First-principles data

At the r²SCAN+rVV10 level, the ordered Mg₀.₅Zn₀.₅Se(112̄0) surface (P3m1) (MgZnSe₂ termination above MgZnSe₂, from the bulk band edges) shows an electron affinity of 3.93 eV.